We ran r²SCAN+rVV10 with HSE06 band edges on Ga5As3Se3 in Pmm2 and found that its Fermi-level limit for hole doping measured upward from the top of the valence band is 0.03 eV and its depth of the n-type pinning level below E_C is 0.20 eV.
We ran DFT-HSE06 on the (110) surface of Ba2CaWO6 in I4/m (ending in O over 2 Ba, from the bulk band edges) and found that its ionization potential (IP) is 5.16 eV.
We ran DFT-r2SCAN on the (100) surface of NaMgAs in P4/nmm (ending in NaMgAs over NaMgAs) and found that its E_surf is 0.66 J/m^2.
We ran r²SCAN with HSE06 band edges on F on S's site in AgPbAsS3 in P21/c (site 4e at 0.28 0.05 0.16, in the growth that favours it most) (remark: further charges may be stable) and found that its midgap formation energy is 0.89 eV.
We ran DFT-HSE06 on Ag2HgSnS4(101) in I-42m, No. 121 (a half-occupied layer of Hg termination above S, from the bulk band edges) and found that its electron affinity χ is 5.08 eV.
We ran r²SCAN+rVV10 on Sn3Te2S(101) in Immm, No. 71 (Te termination above Sn and, on the other side, SnS termination above Te) and found that its mean surface excess energy per unit area is 0.34 J/m^2 and its mean tensile surface stress τ (in-plane average) is 0.0 N/m.
We ran DFT-HSE06 on substitutional Mn on the Mg site (MnMg) in tilasite (CaMg(AsO4)F) and found that its transition level ε(+2/+1) measured from the VBM is 1.19 eV, its transition level ε(+2/+1) measured down from the CBM is 5.12 eV, its transition level ε(+1/0) measured from the VBM is 2.73 eV and its transition level ε(+1/0) measured down from the CBM is 3.58 eV.
When VRuAs(111) in F-43m, No. 216 (V termination above Ru) is calculated with DFT-r2SCAN, the work function φ is 3.80 eV.
When a statistically disordered mixed crystal of Sn0.738Hf0.262O2 in P4_2/mnm, No. 136 is calculated with DFT-r2SCAN, the mean atomic volume is 12.2 Å³/atom.
When Cu_i migration in Y3Al5O12 in Ia-3d, No. 230 (garnet, +1 charge state) is calculated with DFT-HSE06, the three-dimensional migration energy is 0.40 eV.
When Mo5Al22(010) in Fdd2, No. 43 (Al termination above Al, Al and Mo) is calculated with DFT-r2SCAN, the work function φ is 4.23 eV.
When substitutional Cd on the Cu site (CdCu) in chalcopyrite-type CuPN2 is calculated with DD-RSH-CAM (remark: further charges may be stable), the transition level ε(+1/0) measured from the VBM is 4.08 eV and the transition level ε(+1/0) measured down from the CBM is 0.05 eV.
We ran DFT-HSE06 on Mg3SeS2(001) in Immm, No. 71 (a half-occupied layer of MgSe termination above S, from the bulk band edges) and found that its electron affinity χ is 2.66 eV.
We ran DFT-r2SCAN on Zn2InPN4(120) in Pmn2_1, No. 31 (Zn termination above N, In (out of InN), N (out of InN) and ZnPN2) and found that its outward relaxation of surface Zn atoms relative to the slab center is -0.25 Å.
When a Na interstitial defect adjacent to substitutional C on the Si site (Na_i–C_Si) in α-quartz SiO2 in P3_221, No. 154 is calculated with DFT-HSE06 (remark: the host may rearrange around C_Si–Na_i(-1); C_Si–Na_i can rearrange into a lower defect), the total magnetisation (charge state -1) is 0 Bohr magnetons.
When KBaPO4(100) in Pnma, No. 62 (Ba termination above O, from the bulk band edges) is calculated with DFT-r2SCAN, the electron affinity χ is -1.67 eV.
When a statistically disordered mixed crystal of Ba2YRu0.75Ir0.25O6 in Fm-3m, No. 225 is calculated with DFT-HSE06, the computed E_g is 1.33 eV.
We ran r²SCAN+rVV10 on Ba2SrCaSe4(20-1) in P2/m, No. 10 (a half-occupied layer of SrCa termination above Se) and found that its directionally averaged tensile surface stress is -0.4 N/m.
We ran r²SCAN with HSE06 band edges on substitutional La on the Ca site (LaCa) in Ca4P6O19 in P-1, No. 2 (site 2i at 0.19 0.01 0.63, in the growth that favours it most) and found that its defect formation energy of the +1 charge state for E_F at the valence band edge is -3.14 eV, its defect formation energy of the 0 charge state for E_F at the valence band edge is 2.85 eV, its defect formation energy of the -2 charge state for E_F at the valence band edge is 11.97 eV and its defect formation energy of the -3 charge state for E_F at the valence band edge is 17.15 eV.
When the (10-1) surface of Ca2FeSbO6 in P21/c (ending in 2 O over O, from the bulk band edges) is calculated with r²SCAN+U, the electron affinity χ is 3.72 eV.
When substitutional N on the O site adjacent to substitutional N on the O site (NO–NO) in zircon (ZrSiO4) is calculated with DFT-HSE06, the transition level ε(+1/0) measured from the VBM is 2.54 eV, the transition level ε(+1/0) measured down from the CBM is 3.92 eV, the transition level ε(0/−2) measured from the VBM is 3.36 eV and the transition level ε(0/−2) measured down from the CBM is 3.10 eV.
When Sc3AsTe3(10-10) in P6_3/m, No. 176 (Te termination above Sc) is calculated with r²SCAN+rVV10, the outward relaxation of surface Te atoms relative to the slab center is 0.15 Å.
When a Cd self-interstitial (Cd_i) in Cd2ZnO3 in Imm2, No. 44 is calculated with DFT-HSE06 (remark: further charges may be stable), the transition level ε(+2/+1) measured from the VBM is 1.22 eV, the transition level ε(+2/+1) measured down from the CBM is 0.04 eV, the transition level ε(+1/0) measured from the VBM is 1.25 eV and the transition level ε(+1/0) measured down from the CBM is 0.01 eV.
When La on Tl's site in TlLaGeSe4 in Pbca (in the growth that favours it most) is calculated with r²SCAN+rVV10 with HSE06 band edges (remark: further charges may be stable), the defect formation energy of the +2 charge state for E_F at the valence band edge is -0.55 eV and the defect formation energy of the 0 charge state for E_F at the valence band edge is 1.99 eV.